Simulation summary

formula	symmetry	functional	result
LuCrO2	P2/c	r²SCAN+U	hole effective mass along [010] 0.43 m₀; hole mass 13° off the c-axis 1.1 m₀; hole mass 13° off the bc-plane normal 3.2 m₀
Nb2Co3B2	C2/m	r²SCAN	slope of ln(magnetic moment) vs. ln(volume) 2.61; modulus of hydrostatic compression 246 GPa